1. zinc-blende ZnS, Zr(Zn) center: HSE no-phonon line energy for hole trapping by the defect in charge state +1 1.70 eV, relaxation energy for hole capture in charge state +1 0.39 eV, average vibrational quantum for hole capture by a center of charge +1 37 meV, S (Huang–Rhys, lower bound) for h⁺ capture at q = +1 10.5, classical NMP hole-capture barrier (initial charge state +1) 1.11 eV, photoluminescence peak energy for radiative recombination of a valence-band hole with the defect in charge state +1 1.32 eV
2. the reaction Ru(CH2CHCHCH2)(PhEt)* → Ru(CH2CHCHCH)(PhEt)* + H* on Ru(0001) precovered with 5.0 O per nm², 1.59 nm² cell, PhEt: ethylbenzene: RPBE//rev-vdW-DF2 (remark: a pose with a barely broken bond is lower; an adsorbed state may be short-lived; the reactant is unbound in this method, so this means little) barrier height from the adsorbed reactant to the transition state 0.56 eV
3. Ruddlesden-Popper-type Sr5Hf4O13, σ = 0, space group Cmc2_1, a ≤ b in the ideal RP cell, single domain, T = 0 K, clamped lattice: r²SCAN+rVV10 with PBEsol's Born charges and ε∞ (remark: not checked against measurements) static relative permittivity along the a axis 27.3, static dielectric tensor component εbb 27.3, static permittivity εc 20.4
4. Si dangling bond (backed by two O and one Si) with added O near the interface of SiO2 on Si0.75Ge0.25(110) strained to Si, in the amorphous SiO2, 1.4 Å away from interface 1: HSE (remark: one site in one model; the site was built around H, so may be tight; a lower structure may be missing; the passivant also bonds to other atoms; not checked against measurements) ΔE(passivation) with O2 molecules as the source or sink of atoms, for εF at midgap in Si0.75Ge0.25 (negative values exothermic) -4.89 eV, passivation reaction energy (negative if exothermic) from H2O, releasing H2 (Fermi level at mid-gap of Si0.75Ge0.25) -2.27 eV
5. trisilylamine adsorbed on bare bixbyite Y2O3(111), coverage 0.52 × 10¹⁴ cm⁻², molecular state: r²SCAN+rVV10 (remark: at best metastable, as a reacted form is lower in r2SCAN+rVV10) surface distortion energy 0.79 eV, ΔE_def of the adsorbate 2.55 eV, E_int between the deformed adsorbate and surface -5.38 eV, nonlocal vdW term of the adsorption energy -0.50 eV
6. gaseous Os(OH)4, name: tetrahydroxoosmium: G0W0@ωB97X-D3(BJ)//ωB97X-D3(BJ) (remark: not checked against measurements; a ground state's spin is unsure) electron binding energy of occupied level 19, numbered downward from the highest with degenerate levels taken together 30.2 eV, electron binding energy of occupied level 20, numbered downward from the highest with degenerate levels taken together 31.0 eV, electron binding energy of occupied level 21, numbered downward from the highest with degenerate levels taken together 31.9 eV
7. bixbyite In2O3 [No. 206], nearest-neighbor F(O)–Zn(In) pair, charge +1, spin 1/2, on the In site with 6 O at a mean 2.19 Å, about C1 symmetry, nucleus: O with 1 Zn at 2.06 Å and 3 In at 2.22 to 2.38 Å, with the most spin: HSE net p-electron spin within the atom's projector augmented-wave sphere 0.380 electrons
8. a-In-Ga-O (cation ratio In:Ga = 3:1), O atom (bonded to 3 In and 1 Ga; 3.34 Å from the defect) at interstitial H (charge -1; as a hydroxyl; nearest metals In at 2.5 Å, In at 2.6 Å, In at 2.8 Å, In at 3.0 Å and In at 3.3 Å): LAK on r²SCAN geometries (remark: such values missed their lab check; a learned potential made the glass; it may ionize in a larger cell; metals trap two of the electrons, and in HSE06 such forms are almost never as stable as charge +1) ¹⁷O C_Q -2.85 MHz
9. P63mc phase of AlN incorporating 1.3×10²¹ Sn atoms per cm³ in place of 2.78% of its Al atoms, neutral dopants on a regular lattice, r2SCAN cell of the dopant-free crystal, SOC off: TASK on r²SCAN geometries (remark: not checked against measurements) total magnetization per dopant atom 1 μ_B, Sn local moment 0.21 μ_B, mag. moment on the atoms bonded to Sn 0.47 μ_B
10. SiH3SiH2SiH2 adsorbed on Si-terminated NbSi2(10-12) precovered with 6.5 Br per nm², slab area 1.53 × 10⁻¹⁴ cm² per cell: rev-vdW-DF2 (remark: the surface itself rearranges; an adsorbed state may be short-lived) shortest bond between an Si atom of the adsorbate and an Si atom of the surface 2.22 Å, shortest interfacial Si–Nb bond, adsorbate Si to surface Nb 2.82 Å, shortest interfacial H–Nb bond, adsorbate H to surface Nb 1.93 Å, longest Si–H bond in the adsorbed species 1.60 Å, d_Si–Si of the adsorbed species 2.36 Å
11. (V_N + H) near the interface of GaN(0001) with overlying Al2O3, 4.1 Å deep in GaN, interface 1, Ga-face (0001) GaN/Al2O3: r²SCAN (remark: one site in one model; not checked against measurements) binding energy (positive if bound) relative to interstitial H 5.1 Å into the GaN, Fermi level at the CBM of GaN 2.02 eV
12. Si–Sb bond cleavage in SiF3–SbH2 (cluster model of Sb-doped Si) by aqueous OH⁻, associative pathway, 3 additional explicit waters, etchant concentration 1 mol/L: LC-ωPBE-D3(BJ)/SMD//B3LYP-D4 (remark: this method missed its lab check; in ωB97M-V/SMD it lies below a neighboring minimum, so is no barrier from that side) ΔG(TS3, H transfer) vs. separated reactants at 25 °C -36.5 kJ mol⁻¹
13. the gas-phase abstraction B(CH3)3 + O → B(CH2)(CH3)2 + OH: CCSD(T)//ωB97X-D3(BJ) ΔH_rxn at 298 K -24.6 kJ mol⁻¹
14. slab model of the orthorhombic Pca21 ZrO2 (011) surface (free-standing, 8 cation layers), [001] polar axis, 1×2 in-plane cell, 3 OH⁻ per 76 Å² cell bound to the positive side, each balanced by one H⁺ bound to the negative side: one-shot HSE06 on r²SCAN+rVV10 orbitals and geometries (remark: not checked against measurements; includes the effect of the field from its faces' net charge; the bare film is only metastable; it may have no barrier to the lower form; only metastable) reaction energy ΔE per +/− charge pair deposited on the surfaces of the adsorbate-free slab, with H2O as reactant (negative if downhill) -2.126 eV
15. amorphous SiO2 of low density, reaction Si-O + HCl → Si-Cl + H-O of one molecule with one Si-O bond, at one 1.62 Å bond picked as typical, with the attacked Si bonded to 4 O, and the leaving O to 2 Si at an angle of 123° to the bond: PBE0-D3(BJ) on r²SCAN+rVV10 geometries (remark: the glass is a bond-switching model) computed Eg(Γ) before the molecule arrives 8.24 eV, computed Γ–Γ gap of the periodic cell at the reactant-complex geometry 7.75 eV, computed gamma-point energy gap of the simulation cell at the TS geometry 7.21 eV, computed Γ-point electronic gap of the cell in the reaction's final state 7.82 eV
16. H-Si(111) surface with each top Si atom singly terminated, etch step (*Si)SiBr3 + HBr(g) → *SiH + SiBr4(g) (HBr breaking the last Si-Si back bond; once the site has reacted with 2 HBr), simulation box with 1.15 nm² in-plane area: rev-vdW-DF2//r²SCAN+rVV10 (remark: not checked against measurements) energy change on adsorption of the intact reactant (negative if bound) -0.23 eV